Formula; Case; Method; Result
powellite (MoCaO4); negative charge carriers (e⁻); HSE06 with spin–orbit coupling; "Seebeck coefficient at 300 K (doping 1e+18 per cm³) -623 μV/K; Seebeck coefficient at 300 K (doping 1e+19 per cm³) -425 μV/K; Seebeck coefficient at 300 K (doping 1e+20 per cm³) -233 μV/K; Seebeck coefficient at 300 K (doping 1e+21 per cm³) -79 μV/K"
C14 Laves phase Cd2Ca; -; r²SCAN; resistivity at 300 K 19.0 μΩ cm